Task: estimate the HSE06 result for trigonal ordered Hg$_{0.25}$Zn$_{0.75}$S$_{0.75}$Te$_{0.25}$ in P3m1.
Answer: ΔH$_f$ -0.6 eV atom⁻¹

Q: What does MS2 give for W4Ta7Mo5 in P-43m?
A: The ΔH$_f$ is -0.1 eV atom⁻¹.

Q: What does PBEsol give for the (110) face of tetragonal Yb-Pb compound YbPb in P4/mmm (t$_{film}$ = 12.5 Å)?
A: The WF is 3.4 eV.

Q: What does SOGGA give for the (110) face of tetragonal Zn-Al compound ZnAl in P4/mmm (t$_{film}$ = 6.0 Å) (remark: doubtful: it includes the strain energy of another functional's geometry)?
A: The surface energy per unit area is 1.2 J/m².

Task: estimate the r2SCAN result for the (311) face of cubic Pt-Ag compound PtAg$_3$ in Pm-3m (t$_{film}$ = 6.0 Å).
Answer: electronic density of states near the Fermi level (within about 0.2 eV) 0.287 states/eV per atom

Task: estimate the r2SCAN+rVV10 result for the Rh$_{Ir}$ defect in monoclinic Y$_2$IrSi$_2$ (yttrium iridium silicide) in C2/m (1 in every 6 substituted).
Answer: substitutional energy 0.0 eV

Q: What does r2SCAN give for orthorhombic Ta-Rh-Ni compound Ta$_2$Rh$_5$Ni in Pbam?
A: The electronic density of states near the Fermi level (within about 0.4 eV) is 0.615 states/eV per atom.

Q: What does r2SCAN give for the H$_{i}^{×}$ defect in monoclinic ordered Cd$_{0.2}$Hg$_{0.6}$Zn$_{0.2}$S in Cm (30 atoms/cell)?
A: The max. displacement of host atoms is 0.996 Å.

Q: What does MACE-MPA-0 (machine-learned potential) give for tetragonal ordered Cs$_{0.5}$Rb$_{0.5}$NaSe$_{0.75}$S$_{0.25}$ in I4mm?
A: The bulk modulus B is 21 GPa.

Task: estimate the r2SCAN result for the Ga$_{Mg}^{×}$ defect (next to 8 Au) in monoclinic Mg-Au-Ga compound Mg$_5$Au$_6$Ga in C2/m (24 atoms/cell) (remark: doubtful).
Answer: electronic density of states near the Fermi level (within about 0.4 eV) 0.313 states/eV per atom

Task: estimate the HISS result for monoclinic ZrSiGe in Pm.
Answer: calculated E$_{gap}$ 0.0 eV

Q: What does r2SCAN give for orthorhombic ordered CoIn$_{0.125}$Ga$_{0.125}$Al$_{0.75}$ in Fmmm?
A: The average distance d$_{avg}$ from In to the 8 nearest atoms is 2.517 Å.

Q: What does SCAN+rVV10 give for the In$_{Rh}^{×}$ defect in trigonal Y-Rh-Au-In compound Y$_3$Rh$_2$AuIn$_3$ in P31m (27 atoms/cell)?
A: The electronic density of states near the Fermi level (within about 0.4 eV) is 0.555 states/eV per atom.

Q: What does HISS give for the Va$_{Se}^{×}$ defect in a sheet of VSe$_2$H (48 atoms/cell)?
A: The calculated widest band gap in the vicinity of the Fermi level is 1.022 eV and the calculated energy gap between occupied and unoccupied states is 1.022 eV.

Task: estimate the r2SCAN result for the H$_{i}^{×}$ defect in α-SrGeP$_2$O$_8$ (48 atoms/cell).
Answer: cell spin magnetic moment 1 μ_B and maximum local spin moment 0.246 μ_B

Q: What does SevenNet-0 (machine-learned potential) give for the Li$_{Zn}$ defect (next to 4 Se) in tetragonal ordered Hg$_{0.5}$Zn$_{0.5}$Se$_{0.5}$Te$_{0.5}$ in P-4m2 (1 in every 8 substituted)?
A: The substitutional energy is -0.7 eV.

Task: estimate the HISS result for Zr3CrAl2C2 in P3m1.
Answer: electronic density of states near the Fermi level (within about 0.4 eV) 0.244 states/eV per atom, degree of spin polarisation around E$_F$ -10.94 % and maximum local spin moment 2.624 μ_B

Task: estimate the r2SCAN result for the Ca$_{Y}$ defect in hexagonal Y-Cu-Al compound YCu$_2$Al$_3$ in P6/mmm (1 in every 6 substituted).
Answer: substitutional energy 0.7 eV

Task: estimate the PBEsol result for the v$_{Pt}^{×}$ defect in monoclinic Y-Pt-In compound Y$_2$Pt$_2$In$_3$ in C2/m (28 atoms/cell).
Answer: electronic density of states near the Fermi level (within about 0.4 eV) 0.618 states/eV per atom

Q: What does HSE06 give for Ga substituting for Al in BeAl2SiN4 in I-42m (1 in 16) (remark: doubtful: it includes the strain energy of another functional's geometry)?
A: The substitutional energy is 1.9 eV.

Q: What does r2SCAN+rVV10 give for a neutral Pd vacancy (site 2 of 4) in Fe3Co2Pd4Ni3 in Pmm2 (48-atom cell)?
A: The electronic density of states near the Fermi level (within about 0.4 eV) is 0.598 states/eV per atom, the degree of spin polarisation around E$_F$ is -53.59 %, the cell spin magnetic moment is 66.84 μ_B and the maximum local spin moment is 3.400 μ_B.

Task: estimate the PBEsol result for the W$_{Y}$ defect (site 2 of 2) in cubic yttrium(III) oxide (1 in every 16 substituted).
Answer: cell spin magnetic moment 3 μ_B

Task: estimate the LAK result for the (110) face of tetragonal BaAu$_2$Si (barium gold silicide) in I4$_1$/amd (t$_{film}$ = 3.8 Å).
Answer: calculated E$_{gap}$ 0.2 eV

Task: estimate the HSE03 result for the O$_{i}^{×}$ defect in monoclinic magnesium chromate(VI) in C2/m (24 atoms/cell).
Answer: calculated widest band gap in the vicinity of the Fermi level 2.627 eV and calculated energy gap between occupied and unoccupied states 2.627 eV